With r2SCAN, we obtain for MgAu6Zn8 (R-3) a nearest neighbours (Au–Zn) of 2.54 Å and a nearest neighbours (Mg–Au) of 2.71 Å. Calculations on scandium(III) telluride (Sc2Te3) (P-31c) with r2SCAN+rVV10 yield a nearest neighbours (Sc–Te) of 2.89 Å. Calculations on ScTaRu2 (Pmma) with r2SCAN yield a nearest neighbours (Ta–Ru) of 2.63 Å and a nearest neighbours (Sc–Ru) of 2.76 Å. Calculations on AgPd6Se8 (R-3) with r2SCAN yield a nearest neighbours (Pd–Se) of 2.49 Å and a nearest neighbours (Ag–Se) of 2.62 Å. With r2SCAN+rVV10, we obtain for yttrium sesquibromide (Y2Br3) (C2/m) a nearest neighbours (Y–Br) of 2.85 Å. With r2SCAN, we obtain for Sc5Co4Ir (P4/mmm) a nearest neighbours (Sc–Co) of 2.72 Å and a nearest neighbours (Sc–Ir) of 2.77 Å. Calculations on Ca2IrZnC (P4/mmm) with r2SCAN yield a nearest neighbours (Ir–C) of 1.92 Å, a nearest neighbours (Ca–C) of 2.54 Å and a nearest neighbours (Ca–Zn) of 3.19 Å. With r2SCAN+rVV10, we obtain for C14H24LiP (P-1) a nearest neighbours (C–H) of 1.08 Å, a nearest neighbours (C–C) of 1.40 Å, a nearest neighbours (C–P) of 1.74 Å and a nearest neighbours (Li–C) of 2.11 Å. With r2SCAN+rVV10, we obtain for silicon monotelluride (SiTe) (P-3m1) a nearest neighbours (Si–Te) of 2.67 Å. With r2SCAN, we obtain for Zr11Ni4Zn9 (Cmmm) a nearest neighbours (Zr–Ni) of 2.57 Å, a nearest neighbours (Zn–Zn) of 2.69 Å, a nearest neighbours (Ni–Zn) of 2.70 Å and a nearest neighbours (Zr–Zn) of 2.84 Å. With r2SCAN+rVV10, we obtain for K2CdZrSe4 (P2/m) a nearest neighbours (Zr–Se) of 2.72 Å, a nearest neighbours (Cd–Se) of 2.78 Å and a nearest neighbours (K–Se) of 3.15 Å. Calculations on BaLa2FeS5 (I4/mcm) with r2SCAN yield a nearest neighbours (Fe–S) of 2.27 Å, a nearest neighbours (La–S) of 2.83 Å and a nearest neighbours (Ba–S) of 3.38 Å. Calculations on CrPd5As (P4/mmm) with r2SCAN yield a nearest neighbours (Pd–As) of 2.49 Å, a nearest neighbours (Cr–Pd) of 2.79 Å and a nearest neighbours (Pd–Pd) of 2.79 Å. With r2SCAN, we obtain for NbPd6Zn (P4/mmm) a nearest neighbours (Nb–Pd) of 2.74 Å, a nearest neighbours (Pd–Pd) of 2.74 Å and a nearest neighbours (Pd–Zn) of 2.77 Å. Calculations on Ba6PtSb2N (P21/c) with r2SCAN+rVV10 yield a nearest neighbours (Ba–N) of 2.74 Å, a nearest neighbours (Ba–Pt) of 3.07 Å and a nearest neighbours (Ba–Sb) of 3.47 Å. Calculations on La3Mn4Sn4 (Immm) with r2SCAN yield a nearest neighbours (Mn–Mn) of 2.79 Å, a nearest neighbours (Mn–Sn) of 2.80 Å and a nearest neighbours (La–Sn) of 3.29 Å. With r2SCAN+U, we obtain for ZnMn3O(PO4)3 (P21/m) a nearest neighbours (P–O) of 1.50 Å, a nearest neighbours (Mn–O) of 1.84 Å and a nearest neighbours (Zn–O) of 1.96 Å. With r2SCAN, we obtain for DyAsS (Pnma) a nearest neighbours (As–As) of 2.53 Å and a nearest neighbours (Dy–S) of 2.79 Å. With r2SCAN, we obtain for NiPt (P-6m2) a nearest neighbours (Ni–Pt) of 2.61 Å. With r2SCAN, we obtain for Sc2Ga3Sn3 (Pmmm) a nearest neighbours (Ga–Sn) of 3.00 Å, a nearest neighbours (Ga–Ga) of 3.02 Å, a nearest neighbours (Sc–Ga) of 3.02 Å and a nearest neighbours (Sn–Sn) of 3.02 Å. Calculations on CaPd2Zn (R-3m) with r2SCAN yield a nearest neighbours (Pd–Zn) of 2.58 Å and a nearest neighbours (Ca–Pd) of 2.91 Å. Calculations on InPS4 (C2/m) with r2SCAN+rVV10 yield a nearest neighbours (P–S) of 2.03 Å and a nearest neighbours (In–S) of 2.55 Å. Calculations on Eu2YbN2 (P-3m1) with r2SCAN+rVV10 yield a nearest neighbours (Eu–N) of 2.41 Å and a nearest neighbours (Yb–N) of 2.47 Å. With r2SCAN+rVV10, we obtain for K3PaSe8 (I-42m) a nearest neighbours (Se–Se) of 2.38 Å, a nearest neighbours (Pa–Se) of 2.82 Å and a nearest neighbours (K–Se) of 3.26 Å.